SnPtS4 (P2/m), sheet, 2 layers; PBE+D3(BJ); E_vac − E_VBM 6.08 eV